Simulation summary

Compound; Space group; System; Theory; Remark; Result
V3Mo5N8; P-3m1; B substituting for N (next to 3 Mo and 3 V), 1 in 16; optB88-vdW; -; electronic density of states near the Fermi level (within about 0.4 eV) 0.474 states/eV per atom
CrPd6In; Pmmm; -; GGA-PBEsol; -; "a 3.903 Å; lattice constant b 3.910 Å; cell length c 7.805 Å"
SnHf4Se9Te; Cm, #8; neutral Se monovacancy (VSe) (site 9 of 9), 30-atom supercell, referenced to the pure elements; r²SCAN+D3(BJ); -; formation energy 3.38 eV
AlGa3Ge4Se4; Pm; -; r²SCAN+D3(BJ); -; electron effective mass m* 0.13 m_e
HgCd4Se2Te3; Cm, #8; Bi on the Te site (BiTe) (site 2 of 3), 1/9 substitution; HSE; doubtful: it includes the strain energy of another functional's geometry; energy of substitution 1.63 eV
HgP2; P63/mmc; (11-20) surface, 4.9 Å film; GGA-PBEsol; -; EA 3.85 eV
Bi3Hf2Cu; P-4m2, #115; Pd on the Cu site (PdCu), 1/4 substitution; vdW-DF; -; electronic density of states near the Fermi level (within about 0.4 eV) 0.560 states/eV per atom
Zr4PtSi; P4/mcc; (101) surface, 4.2 Å film; HSE12; -; computed band gap 0.00 eV
NbPd6Sb; P4/mmm; -; r²SCAN; -; "a 5.671 Å; cell length c 3.928 Å; density 11.21 g/cc; ⟨dNN⟩ 2.768 Å; average distance d_avg from Nb to the 12 nearest atoms 2.783 Å"
BaCaCdPAs; Cmc21; -; PET-MAD-S 1.6 (machine-learned potential); -; formation enthalpy -1.16 eV per atom
molybdenum dinitride; P-6m2, #187; (11-20) slab, 5.8 Å thick layer; r²SCAN; -; surface energy per unit area 3.25 J m⁻²
Ge7Si4C; Cm, #8; neutral interstitial H atom (H(i)), 36-atom supercell, referenced to the pure elements; LDA; doubtful: it includes the strain energy of another functional's geometry; formation energy -1.19 eV